Crystal & Space group & System & Theory & Remark & Result \\
\hline
He–Ag pair (neutral atoms, isolated) & - & ΔE = E_pair − ΣE_atom, lowest electronic state identified & scalar-relativistic CCSD(T) & not checked against measurements & interaction energy at a separation of 2.2 Å 0.302 eV; interaction energy at a separation of 2.4 Å 0.182 eV; interaction energy at a separation of 2.6 Å 0.109 eV; interaction energy at a separation of 2.8 Å 0.063 eV \\
tetragonal PbTiO3 & P4mm & As on O's site, on the 1b site with 1 Ti neighbours at a mean 1.76 Å & r2SCAN meta-GGA & - & dNN(As–O) at q = +5 1.76 Å; displacement of As from the lattice site in charge state +5 1.87 Å; dNN(As–O) at q = +3 1.83 Å; displacement of As from the lattice site in charge state +3 1.15 Å; dNN(As–Ti) at q = +1 2.45 Å; displacement of As from the lattice site in charge state +1 0.01 Å \\